DFT results

formula	symmetry	case	theory	V/N [Å^3/atom]
C2HCl5	Pnma	at 2 GPa	r2SCAN+D4	18.7
ZrHfS3Se	No. 8	-	rev-vdW-DF2	22.9
MgIr2Al2	No. 59	-	PET-MAD-S 1.6 (machine-learned potential)	16.2
yttrium pentaphosphide	No. 11	[100] axis strained uniaxially by +3%	HSE06 hybrid DFT	20.6
InCuO	No. 166	-	r2SCAN meta-GGA	16.7
TiCoPtAl	No. 93	-	MS-PBEl	13.7
CeIrCoSi2	No. 119	-	GGA-PBEsol	15.6
carbonyl sulfide	No. 160	-	PBEsol+D3(BJ)	19.7